ωB97M-V/SMD//B3LYP-D4 with 12 explicit outer waters run on [Ru(NH2OH)(H2O)5]3+ (solvent: water), octahedral, doublet, ligand bound by 1 amine N, protonated at O on N; ligand, in any protonation state: hydroxylamine finished: total intrinsic atomic orbital charge on the outer waters = 0.91 e
r2SCAN+rVV10 run on Ru(0001) with one hcp-bound O atom per four top-layer Ru atoms (2×2 periodicity), surface Ru atom (bonded to 9 Ru, and to F of the adsorbate; 1.2 Å below the adsorbate-free surface's top heavy atom; one of 2 alike) beside intact adsorbed HfF4, adsorbed at a surface density of 0.99 × 10¹⁴ per cm² finished: shortest bond length Ru-Ru = 2.58 Å, longest bond length Ru-Ru = 2.74 Å, bond length Ru-F (to the adsorbate) = 2.36 Å
PBE0-D3(BJ)//ωB97X-D3(BJ) run on the gas-phase dissociative ionization e⁻ + Rh(hfac)(C2H4)2 → Rh(C2H4)2⁺ + hfac + 2 e⁻, hfac: hexafluoroacetylacetonato (remark: not checked against measurements; a ground state's spin is unsure) finished: thermochemical threshold energy at 0 K = 10.89 eV
transition-state theory on rev-vdW-DF2//r2SCAN+rVV10 run on H-terminated Si(111) with one H per top-layer Si atom, etch step (*Si)SiF3 → *SiF + SiF2(g) (SiF2 leaving; once the site has reacted with 2 HF), lateral cell area of 1.15 nm² (remark: r2SCAN+rVV10 missed its lab check on barriers) finished: log10 of the rate constant of crossing the barrier in s⁻¹ (25 °C) = -21.5, log10 of the rate constant of crossing the barrier in s⁻¹ (250 °C) = -6.4, log10 of the rate constant of crossing the barrier in s⁻¹ (600 °C) = 1.6
harmonic transition-state theory on rev-vdW-DF2 run on SiI3OC(CH3)(CHC(CH3)(O))(a) → acac(a) + SiI3(a) on NiSi (111) with Ni/Si termination, acac: acetylacetonate (remark: this method missed its lab check on barriers; a lower, chelated state may have been missed; only an estimate, as no saddle converged) finished: log10 of the forward rate constant in s⁻¹ (200 °C) = 7.7, log10 of the forward rate constant in s⁻¹ (300 °C) = 8.6, log10 of the forward rate constant in s⁻¹ (400 °C) = 9.3
r2SCAN+rVV10 run on SiMe3(OH) adsorbed on bare TiN(100), adsorbed as the whole molecule, 0.86 per square nanometre (remark: this method missed its lab check) finished: adsorption energy (negative if bound) = -1.06 eV
B2GP-PLYP-D3(BJ)//ωB97X-D3(BJ) run on process ReO2H(g) + e⁻ → ReO2(g) + H⁺(g) + 2e⁻ (remark: not checked against measurements; a ground state's spin is unsure) finished: thermochemical threshold energy at 0 K = 16.84 eV
RPBE-D3//r2SCAN+rVV10 run on SiH3(NiPr2) adsorption complex on OH-covered amorphous InGaZnO4, with 6.9 OH groups/nm², adsorbed as the whole molecule, 0.86 per square nanometre (remark: not checked against measurements; one small patch, and a learned potential made the glass; the surface is metastable, as it has a lower form) finished: adsorption energy (negative if bound) = -0.86 eV
scalar-relativistic r2SCAN run on isolated system of one neutral chromium atom and one neutral indium atom, minimum-energy electronic state among those found finished: highest occupied orbital energy (0.25 Å apart) = -2.06 eV, highest occupied orbital energy (0.3 Å apart) = -3.48 eV, highest occupied orbital energy (0.35 Å apart) = -5.88 eV, highest occupied orbital energy (0.4 Å apart) = -5.92 eV, highest occupied orbital energy (0.45 Å apart) = -5.72 eV, highest occupied orbital energy (0.5 Å apart) = -5.06 eV
r2SCAN+rVV10 run on Pca2₁ ZrO2 with 6.25% Ti on the cation sites, (001)-oriented film at 0% epitaxial strain, biaxial, one Zr30Ti2O64 special quasirandom structure, uniform switching through the Pbcm phase, oxygen ions passing through the cation planes (remark: not checked against measurements) finished: switching barrier = 120.7 meV per formula unit, energy of the reversed state relative to the start, with the dopants left in place = 0.1 meV per formula unit, spontaneous polarization (half the charge switched along c) = 68.5 μC/cm²
r2SCAN on HSE06 geometries run on beta-silicon nitride (space group #176), interstitial carbon atom (C_i), charge +3, spin 1/2, about Cs symmetry, nucleus: Si with 4 N at 1.72 to 1.75 Å, 4.32 Å from the atom with the most spin finished: net spin on the atom (in its Voronoi cell) = 0.006 electrons
LAK on r2SCAN geometries run on amorphous ternary oxide containing indium and zinc in a mole ratio of 1 to 3, O atom (bonded to 4 Zn; 2.66 Å from the defect) at interstitial H (charge -1; as H on metal; nearest metals Zn at 1.7 Å, In at 1.9 Å, Zn at 2.6 Å, Zn at 2.8 Å and Zn at 3.2 Å) (remark: such values missed their lab check; a learned potential made the glass; usually not the lowest form at this charge) finished: quadrupole coupling C_Q of ¹⁷O = 3.05 MHz
r2SCAN meta-GGA run on amorphous indium gallium zinc oxide with an atomic ratio of In:Ga:Zn = 1:1:2, In atom (bonded to 5 O; 2.77 Å from the defect) at interstitial H (charge +1; as a hydroxyl; nearest metals Zn at 2.6 Å, In at 2.6 Å, In at 2.8 Å, Zn at 2.8 Å and Ga at 3.0 Å) (remark: not checked against measurements; a learned potential made the glass; without the cell's charged background, about 0.2 eV higher per unit of positive charge; with the core hole its sign may differ) finished: initial-state In 1s binding-energy shift (relative to its element's mean in the defect-free film) = 0.17 eV, initial-state In 1s binding-energy shift (relative to the same atom without the defect) = 0.03 eV
RPBE//rev-vdW-DF2 run on cyclo[CCCHCHCH] adsorbed on Si-terminated ZrSi2(021) (axes c < a < b) (remark: the same calculation in rev-vdW-DF2 missed its lab check) finished: formation energy (against CH4(g) and H2(g)) = 6.75 eV
rev-vdW-DF2 run on surface-bound C6H6 on (210)-oriented TiSi (silicon termination, axial lengths b < c < a) (remark: this method missed its lab check) finished: adsorption energy (negative if bound) = -0.65 eV, formation energy (against CH4(g) and H2(g)) = 5.72 eV
LC-ωPBE-D3(BJ)/SMD//B3LYP-D4 run on hafnium silicate model compound Si(OH)3-OHf(OH)3 undergoing H3PO4-facilitated Si–O hydrolysis in water, 3 additional explicit water molecules, 1 M etchant, associative mechanism (remark: this method missed its lab check; in ωB97M-V/SMD it lies below a neighboring minimum, so is no barrier from that side; includes the metal's uptake of water; the metal may hold too few waters; forms with a further bridge, which can be much lower, were left out) finished: Gibbs energy of the third transition state relative to the separated reactants (Si-O breaks, 25 °C) = -1.2 kJ/mol
r2SCAN meta-GGA run on 4H-SiC (space group P63mc), interstitial B, net spin 0 μB at charge +1 and 1 μB at charge 0, in a metastable form at charge +1 (remark: one charge is never the lowest (negative U); such values missed their lab check) finished: relaxation energy (charge +1, from the geometry of charge 0) = 0.52 eV, Huang Rhys factor (charge +1, from the geometry of charge 0) = 9.3, effective phonon energy (charge +1, along the +1/0 configuration coordinate) = 51 meV, relaxation energy (charge 0, from the geometry of charge +1) = 0.40 eV, Huang Rhys factor (charge 0, from the geometry of charge +1) = 7.3, effective phonon energy (charge 0, along the +1/0 configuration coordinate) = 47 meV
r2SCAN meta-GGA run on amorphous In-Ga-Zn oxide (In:Ga:Zn = 1:2:1), O atom (bonded to 2 In and 1 Zn; 2.78 Å from the defect) at an O vacancy holding two H (charge 0; as two H on metals; the missing O was bonded to 1 Ga and 3 Zn; nearest metals Zn at 1.7 Å, Zn at 1.9 Å, Zn at 1.9 Å, Ga at 2.4 Å and In at 3.5 Å) (remark: such values missed their lab check; a learned potential made the glass; includes a lasting rearrangement of the glass) finished: quadrupole coupling C_Q of ¹⁷O = 5.55 MHz, field-gradient asymmetry η = 0.35
r2SCAN-D4/SMD//B3LYP-D4 run on the aqueous reaction H14F2Si10 (SMILES F[Si]1(F)[SiH]2[SiH2][SiH]3[SiH2][SiH]([SiH2]2)[SiH2][SiH]1[SiH2]3) + H2O → H16F2OSi10 (SMILES O[Si](F)(F)[SiH]1[SiH2][SiH]2[SiH2][SiH2][SiH2][SiH]([SiH2]2)[SiH2]1), undissociated molecules at 1 mol/L in pure water, no explicit solvent (remark: checked against only a few measurements) finished: Gibbs energy of reaction at 25 °C = -75.7 kJ/mol
PBEsol ΔSCF on r2SCAN geometries run on MIM structure with a monoclinic ZrO2(010) dielectric, TiN(001) electrodes and 5.5 × 10¹⁴ cm⁻² of excess O, N atom (bonded to 4 Ti at 1.98 to 2.18 Å; 2.2 Å from the defect's centre; in the electrode's outer plane) at a Ti vacancy (in the electrode's outer plane) in a stack (remark: atoms' shifts narrowly missed their lab check; one small model of the interface; includes a wider rearrangement of the stack; atoms move off their sites) finished: core-level N 1s binding energy (from the Fermi level, calibrated to one measured line) = 396.22 eV, core-level N 1s binding-energy shift (relative to the mean line inside the electrode without the defect) = -1.17 eV, initial-state part of the N 1s shift (relative to the mean line inside the electrode without the defect) = -1.16 eV, final-state (screening) part of the N 1s shift (relative to the mean line inside the electrode without the defect) = -0.01 eV
HSE06 on r2SCAN+rVV10 geometries run on polar orthorhombic (Pca21) Hf0.5Zr0.5O2 with Mg on 3.12% of the cation sites and compensating vacancies on 1.56% of the O sites, (111) film at +2% biaxial strain, one quasi-random Zr16Hf15MgO63 cell (remark: not checked against measurements) finished: theoretical band gap (counting any defect levels) = 5.24 eV
HSE06 hybrid DFT run on Al7InN8 (space group #8), substitutional iridium impurity at the aluminum site (IrAl), ordered-alloy cell, site 4b, N coordination number 4, mean interatomic distance to these N atoms 1.90 Å finished: highest stable charge = 2 e, lowest stable charge = -2 e
PBEsol ΔSCF on HSE06 geometries run on monoclinic HfO2(001) on amorphous SiO2, O atom (bonded to 2 Si at 1.62 to 1.64 Å with an angle of 135°; 5.5 Å from the defect's centre; 3.7 Å into the amorphous SiO2 from the interface) at an O vacancy (charge -1; spin moment 1 μB; 0.5 Å into the monoclinic HfO2 from the interface) in a stack (remark: atoms' shifts narrowly missed their lab check; one small model of the interface; the mean of any spin-split line) finished: core-level O 1s binding-energy shift (relative to the same atom without the defect) = -0.52 eV
rev-vdW-DF2 run on HI on the Al/Rh-terminated (110) surface of RhAl (remark: this method missed its lab check on binding energies; some starts fell apart, so it may be short-lived) finished: harmonic free energy of adsorption at 10 Pa (200 °C) = 0.42 eV, harmonic free energy of adsorption at 10 Pa (300 °C) = 0.63 eV, harmonic free energy of adsorption at 10 Pa (400 °C) = 0.85 eV